First-principles data

We ran GGA-PBEsol on Na2CaSnO4 in C2/m (-0.8% biaxial strain in the (010) plane) and found that its calculated smallest direct gap is 2.149 eV.
We ran PET-OMat-S (machine-learned potential) on the Ir-Rh-Cu compound IrRhCu₆ in P6̄m2, No. 187 (ε_biax = +2.4% in the (0001) plane, all other strains zero) and found that its mean in-plane stress, positive in tension is 8.148 GPa.